Simulation summary

r²SCAN+rVV10 gives 2H-MoSe2 (P63/mmc) with Ti on 4.17% of the Mo sites (6.7×10²⁰ cm⁻³) (bulk layered crystal, periodic array of neutral dopants, at the undoped r2SCAN+rVV10 lattice, site symmetry -6m2) (remark: not checked against measurements) an average first-shell distance around titanium of 2.536 angstrom, an off-centre displacement of titanium of 0.00 angstrom and a mean undoped-host bond length at the substitution site of 2.530 angstrom.